First-principles data

[DFT (PBEsol)] Nb₂WZrN₄ [P3m1]: theoretical VBM–CBM gap = 0.0 eV
[HSE12] IrSnS [P21/c]: theoretical VBM–CBM gap = 1.3 eV
[PBEsol+SOC] TiPtCu2 [I4/mmm]: theoretical VBM–CBM gap = 0.0 eV
[r2SCAN meta-GGA] BaY [P-6m2]: theoretical VBM–CBM gap = 0.0 eV